First-principles data

Task: estimate the DD-PBE0 result for an interstitial O2 molecule in amorphous InGaZnO4 of low density (5.24 g/cm³) (at a site beside a void where it rests at charge 0 as a triplet O2 molecule, with O bonded to no metal, and O bonded to no metal, Fermi level at the conduction band minimum, against O2 gas) (remark: a learned potential made the glass; not checked against measurements, and a related check on crystals missed; without dispersion; one site in one model; includes a lasting rearrangement of the glass).
Answer: defect formation energy, q = -1 -0.90 eV and defect formation energy, q = -2 -1.45 eV

Task: estimate the optB88-vdW//rev-vdW-DF2 result for CH3NCH adsorbed on Rh(111) (remark: the same calculation in rev-vdW-DF2 missed its lab check).
Answer: reaction energy to form it from the gases CH$_4$, NH$_3$ and H$_2$ 1.60 eV

Task: estimate the HSE06 hybrid DFT result for O interstitial in amorphous In-Ga-Zn-O (In:Ga:Zn = 2:1:2) (at a site where it rests at charge 0 as a peroxide ion, with O bonded to Zn at 1.94 Å, Zn at 1.95 Å, and O bonded to Ga at 1.90 Å, Zn at 2.10 Å, Fermi level at the conduction band minimum, against ½O2) (remark: a learned potential made the glass; not checked against measurements, and a related check on crystals missed; a single hole may be bound too weakly; one site in one model).
Answer: defect formation energy, q = -1 0.72 eV

Task: estimate the RPBE//rev-vdW-DF2 result for Ru(cyclo[C(CHCH3)CHCHCHCHCH])(CH2CHCHCH2) adsorbed on Ru(0001) (remark: the same calculation in rev-vdW-DF2 missed its lab check).
Answer: formation energy, ΔE$_{form}$, using solid Ru, CH$_4$ gas and H$_2$ gas as references 14.03 eV

Q: What does r2SCAN+rVV10//rev-vdW-DF2 give for CH$_2$CH adsorbed on Al-terminated theta-CuAl$_2$(001) (remark: the same calculation in rev-vdW-DF2 missed its lab check)?
A: The formation energy ΔE$_f$ with respect to gaseous CH$_4$ and H$_2$ is 1.48 eV.

Q: What does HISS give for a vacant O site near the interface of amorphous Al$_2$O$_3$ on bixbyite-phase In$_2$O$_3$(001) (2.4 Å into the bixbyite In2O3 from interface 1, at a site bonded to 4 In, Fermi level at the VBM of bixbyite In2O3, against O2 molecules) (remark: one site in one model; not checked against measurements)?
A: The formation energy (q = +2) is -2.46 eV, the formation energy (q = +1) is 1.08 eV and the formation energy (q = 0) is 4.44 eV.

Task: estimate the optB88-vdW//rev-vdW-DF2 result for the Mo(CH$_3$)Cl$_4$ adsorbate on Mo(321) (remark: the same calculation in rev-vdW-DF2 missed its lab check; some starts fell apart, so it may be short-lived).
Answer: formation energy relative to Mo(s), CH$_4$(g), HCl(g) and H$_2$(g) -5.94 eV

Q: What does r2SCAN meta-GGA give for interstitial O near the interface of amorphous Al2O3 on amorphous InGaZnO4 (1.5 Å into the amorphous InGaZnO4 from interface 1, bonded to 1 O at charge +2, bonded to 1 Al + 1 Ga at charge -2, Fermi level at the VBM of amorphous InGaZnO4, against O2 molecules) (remark: one site in one model; not checked against measurements)?
A: The formation energy (q = +2) is 0.36 eV and the formation energy (q = 0) is 1.29 eV.

Q: What does RPBE//rev-vdW-DF2 give for cyclo[CH(SiH)CHCHCHCH]* on Si-terminated NiSi$_2$(111) (remark: the same calculation in rev-vdW-DF2 missed its lab check)?
A: The reaction energy to form it from the gases SiH$_4$, CH$_4$ and H$_2$ is 6.53 eV.

Task: estimate the r2SCAN+rVV10//rev-vdW-DF2 result for Ni(PF$_3$)$_2$* on NiSi(010) (Ni/Si termination, cell with b < a < c) (remark: the same calculation in rev-vdW-DF2 missed its lab check).
Answer: formation energy relative to Ni(s), HF(g), PH$_3$(g) and H$_2$(g) -5.76 eV

Q: What does HSE06 (relaxed in HSE06) give for a peroxide O-O bond arising from self-trapping of holes (net charge +2) in amorphous In-Ga-Zn-O with [In]:[Ga]:[Zn] = 5:1:6 (on atoms within a few Å of an O site at the top of the valence band, originally bonded to Zn at 1.89 Å, Zn at 1.93 Å, Zn at 1.95 Å, Zn at 2.04 Å, Fermi level at the conduction band minimum, against the perfect film) (remark: a learned potential made the glass; not checked against measurements, and a related check on crystals missed; one site in one model)?
A: The defect formation energy, q = +2 is 2.87 eV.

Q: What does HSE06 hybrid DFT give for a-InGaZnO (In:Ga:Zn = 2:1:1) with one O atom replaced by N (at an O site originally bonded to Zn at 1.97 Å, In at 2.16 Å, In at 2.18 Å, In at 2.26 Å, Fermi level at the conduction band minimum, against ½N2 and ½O2) (remark: a learned potential made the glass; not checked against measurements, and a related check on crystals missed; a single hole may be bound too weakly; one site in one model)?
A: The defect formation energy, q = 0 is 4.98 eV.

Task: estimate the DD-PBE0 result for N-doped amorphous In-Ga-O (one N_O, In:Ga = 1:1) (at an O site originally bonded to Ga at 1.98 Å, Ga at 2.04 Å, In at 2.16 Å, In at 2.54 Å, Fermi level at the conduction band minimum, against ½N2 and ½O2) (remark: a learned potential made the glass; not checked against measurements, and a related check on crystals missed; a single hole may be bound too weakly; one site in one model).
Answer: defect formation energy, q = 0 4.76 eV

Q: What does r2SCAN meta-GGA give for N on O's site in amorphous In-Ga-Zn oxide (In:Ga:Zn = 1:2:1) (at an O site originally bonded to Ga at 1.88 Å, Zn at 2.03 Å, Zn at 2.12 Å, In at 2.32 Å, Fermi level at the conduction band minimum, against ½N2 and ½O2) (remark: a learned potential made the glass; not checked against measurements, and a related check on crystals missed; one site in one model)?
A: The defect formation energy, q = +1 is 5.87 eV and the defect formation energy, q = -1 is 3.43 eV.

Q: What does RPBE//rev-vdW-DF2 give for IrH(PF3)3 adsorbed on Al/Ir-terminated IrAl(110) (remark: the same calculation in rev-vdW-DF2 missed its lab check)?
A: The formation energy relative to Ir(s), HF(g), PH$_3$(g) and H$_2$(g) is -5.20 eV.

Q: What does RPBE//rev-vdW-DF2 give for Ir(EtCp)(CO) adsorbed on Ir(111) (remark: the same calculation in rev-vdW-DF2 missed its lab check)?
A: The formation energy relative to Ir(s), CH$_4$(g), H$_2$O(g) and H$_2$(g) is 8.99 eV.

Task: estimate the r2SCAN meta-GGA result for a self-trapped-hole peroxide center with net charge +2 in amorphous In-Zn mixed oxide ([In]:[Zn] = 1:5) (on atoms within a few Å of an O site at the top of the valence band, originally bonded to Zn at 1.93 Å, Zn at 1.94 Å, Zn at 1.97 Å, Zn at 2.49 Å, Fermi level at the conduction band minimum, against the perfect film) (remark: a learned potential made the glass; not checked against measurements, and a related check on crystals missed; one site in one model; the holes would rather be in the valence band).
Answer: defect formation energy, q = +2 2.16 eV

Task: estimate the RPBE//rev-vdW-DF2 result for SiCl3 adsorbed on Si/Ti-terminated C54-TiSi2(131) (axes a < b < c) (remark: the same calculation in rev-vdW-DF2 missed its lab check; some starts fell apart, so it may be short-lived).
Answer: reaction energy to form it from the gases HCl, SiH$_4$ and H$_2$ -3.12 eV

Task: estimate the RPBE//rev-vdW-DF2 result for Al(C$_2$H$_5$) on Al-terminated RuAl(100) (remark: the same calculation in rev-vdW-DF2 missed its lab check).
Answer: formation energy, ΔE$_{form}$, using solid Al, CH$_4$ gas and H$_2$ gas as references 2.33 eV

Task: estimate the r2SCAN+rVV10//rev-vdW-DF2 result for CH$_3$CHCH adsorbed on NiAl(110) exposing both Al and Ni atoms (remark: the same calculation in rev-vdW-DF2 missed its lab check).
Answer: formation energy ΔE$_f$ with respect to gaseous CH$_4$ and H$_2$ 2.98 eV

Task: estimate the HISS result for a peroxide O-O bond arising from self-trapping of holes (net charge +2) in amorphous In-Ga-Zn-O with [In]:[Ga]:[Zn] = 1:1:2 (mean over sites at the top of the valence band, Fermi level at the conduction band minimum, against the perfect film) (remark: a learned potential made the glass; not checked against measurements, and a related check on crystals missed).
Answer: defect formation energy, q = +2 4.67 eV

Task: estimate the HISS result for a-In-Zn-O (In:Zn = 2:1) containing an F_i defect (at a site where it rests at charge -1 as a fluoride ion, with F bonded to Zn at 2.04 Å, In at 2.25 Å, Zn at 2.26 Å, Fermi level at the conduction band minimum, against ½F2) (remark: a learned potential made the glass; not checked against measurements; one site in one model).
Answer: defect formation energy, q = -1 -3.28 eV